First-principles data

formula; space group; case; theory; result
triclinic LaBN₂; P1̄, no. 2; -; hybrid DFT (HSE06); computed bandgap energy 3.25 eV
monoclinic GaCd₇Mg₂₃CuO₃₂; Cm, no. 8; -; r2SCANh; computed bandgap energy 1.69 eV
rhombohedral Co₇Fe₃; R3̄m, no. 166; -; DFT (r2SCAN); magnetization M 2.20 μB/atom
MgZn2Be3S6; Pna21; -; DFT (r2SCAN); "m*_DOS,e 2.04 m_e; valence-band DOS effective mass 1.47 m_e; minimum energy separation to the next conduction band for states near the CBM 0.00 eV; smallest principal value of the conduction-band effective mass tensor 0.47 m_e; m*_e along the heaviest axis 2.96 m_e; absolute CBM offset between spin channels 0.00 eV"
orthorhombic Zr₂Si₃As; Cmcm, no. 63; -; DFT (r2SCAN); volume per atom 17.5 Å³/atom
orthorhombic Ni₂SiP; Pbca, no. 61; -; DFT (r2SCAN); volume per atom 12.3 Å³/atom
tetragonal AuLa₃O₄; P4/mmm, no. 123; -; hybrid DFT (HSE06); "computed minimum vertical gap between the valence and conduction bands 2.16 eV; computed E_gap with SO coupling 1.52 eV"
monoclinic ordered ZnSnAs₀.₅P₁.₅; C2, no. 5; (111̄) face; DFT (r2SCAN); specific surface energy 0.78 J/m2
trigonal MgCaSrBaSi₂O₈; P3m1, no. 156; -; NEVPT2; "position of the ³T_2(³F) band of Ni²⁺ 1.07 eV; position of the ³A_2(³F) → ³T_1(³F) band of Ni²⁺ 1.81 eV; ligand-field excitation energy to the ³T_1(P) state of nickel(II) 3.40 eV"
Nb8Ga3N4; P-6m2; -; DFT (r2SCAN); magnetization M 0.00 μB/atom
trigonal Au₂₀Co₁₈Ge₃; P3, no. 143; -; DFT (r2SCAN); "D_calc 14.55 g/cm^3; energy above the lowest-energy combination of other phases 64 meV per atom; cohesive energy of the solid 3.98 eV per atom; N(E_F) 0.53 per eV per atom"
Hg3Ge20Si3; Pm-3n; -; DFT (r2SCAN); "D_calc 6.03 g/cm^3; cohesive energy of the solid 3.53 eV per atom"